First-principles data

With r2SCAN, we obtain for V_O + 2 H near the amorphous SiO2/amorphous InGaZnO4 interface, model 2 (in the amorphous InGaZnO4, 3.2 Å away from interface 1) (remark: one site in one model; one charge is only metastable; the glass itself may hold the carrier; the passivant doesn't stay bonded at the defect; the defect moves or rebonds away from this site; an unsure charge correction; its depth differs with its charge; the same calculation in HSE06 missed its lab check) a thermodynamic transition level ε(+4/+2) relative to the valence band maximum of amorphous InGaZnO4 of 1.87 eV.